DFT results

formula; symmetry; case; method; remark; result
CdSn4Se5; I4; neutral Cd-on-Se antisite (next to 2 Cd and 4 Sn), 30-atom cell, from the pure elements; vdW-DF-cx; doubtful: it includes the strain energy of another functional's geometry; formation energy 2.2 eV
Ta2W3C5; Amm2; neutral vacant W site (site 2 of 2), 30-atom cell; r²SCAN; -; density of states within about 0.4 eV of the Fermi energy 0.411 states/eV per atom
Cu4In2Al2S6TeSe; P1; -; LDA; doubtful: it includes the strain energy of another functional's geometry; mixing enthalpy with respect to P1 Cu2InAlS3Se and P1 Cu2InAlS3Te 2.584 meV per atom
Y10In3Te3; P-62m; neutral antisite In on the Te sublattice, 32-atom cell; BEEF-vdW; -; density of states within about 0.4 eV of the Fermi energy 0.881 states/eV per atom
HfTiGe(10-10); P-62m; 6.1 Å film; r²SCAN; -; "nearest-neighbor distance averaged over all atoms 2.662 angstrom; slab thickness d between the centres of the outermost atoms 4.583 angstrom; shortest interatomic contact 2.583 angstrom"
Cs2TiClBr5; I4mm; -; HSE06; doubtful; hole conductivity effective mass (directional harmonic mean) 1.469 m_0
K2MgZrSe2S2; P2/m; -; HSE06; -; calculated band-gap energy 1.8 eV
Fe3Si4(001); C2/m; 8.9 Å film; PBEsol; -; "nearest-neighbor distance averaged over all atoms 2.270 angstrom; slab thickness d between the centres of the outermost atoms 7.379 angstrom; shortest interatomic contact 2.214 angstrom"
Ta2NbIr; P42/mmc; neutral Ta vacancy, 32-atom cell; r2SCAN+SOC; -; density of states within about 0.4 eV of the Fermi energy 0.610 states/eV per atom
Zr4GaN2S; P-6m2; Hf substituting for Zr (site 2 of 2), 1 in 16; MACE-MPA-0 (machine-learned potential); -; energy of substitution 0.1 eV
TiMnRhGe; F-43m; -; BLYP; -; calculated band-gap energy 0.2 eV
BaSrMg2Si2; P4mm; P substituting for Si (site 2 of 2), 1 in 16; PBEsol; doubtful; density of states within about 0.4 eV of the Fermi energy 0.269 states/eV per atom